* TeSe2 in R-3m, sheet, 1 layer: HSE06+D3 E$_{vac}$ − E$_{CBM}$ 4.94 eV
* Hf3Zr2S2Se8, sheet: DFT-PBEsol E$_{vac}$ − E$_{CBM}$ 5.14 eV
* tetragonal Ba$_{2}$NiN$_{2}$ in I4/mmm, (001)-oriented surface, 12.6 Å film: r2SCAN+rVV10 E$_{vac}$ − E$_{CBM}$ 1.03 eV
* Ba2SbSnP in P21/m, (100) surface, 7.4 Å film: hybrid DFT (HSE06) E$_{vac}$ − E$_{CBM}$ 2.29 eV
* WMo$_{3}$Se$_{4}$Te$_{4}$, neutral Te-site vacancy (site 2 of 4) in a sheet, 72-atom cell: rMS-RPBEl (remark: doubtful) E$_{vac}$ − E$_{CBM}$ 4.33 eV
* In4AlPSb4 in Imm2, (100) surface, 6.7 Å film: DFT-PBEsol E$_{vac}$ − E$_{CBM}$ 4.56 eV
* monoclinic Pb$_{6}$S$_{5}$Te in C2/m, (010)-oriented surface, 12.8 Å film: AM05 E$_{vac}$ − E$_{CBM}$ 3.19 eV
* rhombohedral Ga$_{2}$Al$_{2}$NP$_{3}$ in R3m, (11-20)-oriented surface, 9.2 Å film: DFT (LDA) E$_{vac}$ − E$_{CBM}$ 4.30 eV
* orthorhombic MgCu$_{2}$SiS$_{2}$Se$_{2}$ in Fmm2, (110)-oriented surface, 5.5 Å film: DFT (r2SCAN) E$_{vac}$ − E$_{CBM}$ 4.03 eV
* FrLuSe2 in R-3m, (11-20) surface, 6.2 Å film: DFT-PBEsol E$_{vac}$ − E$_{CBM}$ 2.46 eV
* lapieite (CuNiSbS$_{3}$), (010)-oriented surface, 7.4 Å film: DFT (LDA) E$_{vac}$ − E$_{CBM}$ 5.23 eV
* monoclinic Ge$_{2}$Si$_{3}$ in C2/c, (110)-oriented surface, 9.3 Å film, hydrogen-capped: MS-PBEl E$_{vac}$ − E$_{CBM}$ 3.19 eV
* monoclinic YSc$_{4}$N$_{5}$ in C2/m, (100)-oriented surface, 9.3 Å film: DFT-PBEsol E$_{vac}$ − E$_{CBM}$ 3.20 eV
* RbZnP in P63/mmc, (11-20) surface, 4.1 Å film: hybrid DFT (HSE06) E$_{vac}$ − E$_{CBM}$ 1.31 eV
* rhombohedral RbBS$_{2}$ in R-3c, (11-20)-oriented surface, 7.9 Å film: DFT (r2SCAN) E$_{vac}$ − E$_{CBM}$ 1.06 eV
* monoclinic Ga$_{2}$PSb in Cm, (010)-oriented surface, 10.2 Å film: DFT-PBEsol E$_{vac}$ − E$_{CBM}$ 4.23 eV
* orthorhombic Rb$_{2}$GeClBr$_{3}$ in Immm, (100)-oriented surface, 7.8 Å film: DFT-PBEsol E$_{vac}$ − E$_{CBM}$ 3.18 eV
* orthorhombic Ba$_{2}$CdBi$_{2}$ in Cmc2$_{1}$, (100)-oriented surface, 7.5 Å film: DFT-PBEsol E$_{vac}$ − E$_{CBM}$ 3.37 eV
* K2NaScF6, (100) film, about 12 Å thick: DFT (r2SCAN) E$_{vac}$ − E$_{CBM}$ 1.36 eV
* monoclinic PbCd$_{2}$ZnSe$_{4}$ in Cm, (010)-oriented surface, 4.2 Å film: DFT (LDA) E$_{vac}$ − E$_{CBM}$ 3.32 eV
* CaOBr in C2/m, sheet, 3 layers: r2SCAN+D3(BJ) E$_{vac}$ − E$_{CBM}$ 4.39 eV
* SrS$_{2}$O$_{6}$, 2D sheet: WC E$_{vac}$ − E$_{CBM}$ 1.99 eV
* tetragonal CrPO$_{5}$ in P4/n, 2D sheet, 2 layers: optPBE-vdW E$_{vac}$ − E$_{CBM}$ 6.18 eV
* Cs2TiF6 in Fm-3m, (110) surface, 12.7 Å film: DFT-PBEsol E$_{vac}$ − E$_{CBM}$ 3.33 eV
* Pb3SeTe2 in P4/nmm, (110) surface, 9.6 Å film: r2SCAN+rVV10 E$_{vac}$ − E$_{CBM}$ 3.71 eV
* PdF$_{4}$, (100) surface slab, about 12 Å thick: DFT (r2SCAN) E$_{vac}$ − E$_{CBM}$ 8.96 eV
* Ge2STe in Pmc21, sheet, 1 layer: SG4 E$_{vac}$ − E$_{CBM}$ 3.35 eV
* monoclinic Ge$_{8}$S$_{3}$Se$_{3}$Te$_{2}$ in Cm, 2D sheet, 2 layers: MS1 (remark: doubtful) E$_{vac}$ − E$_{CBM}$ 3.52 eV
* monoclinic K$_{2}$CdSnS$_{4}$ in C2, (100)-oriented surface, 7.1 Å film: r2SCAN+D3(BJ) E$_{vac}$ − E$_{CBM}$ 3.58 eV
* tetragonal KNa$_{2}$VSe$_{4}$ in I-42m, (100)-oriented surface, 3.7 Å film: hybrid DFT (HSE06) E$_{vac}$ − E$_{CBM}$ 3.56 eV
* trigonal Lu$_{2}$O$_{2}$Se in P-3m1, (11-20)-oriented surface, 3.7 Å film: TM E$_{vac}$ − E$_{CBM}$ 2.94 eV
* Pb3SnS4 in P21/m, (010) surface, 10.3 Å film: SCAN+rVV10 E$_{vac}$ − E$_{CBM}$ 3.70 eV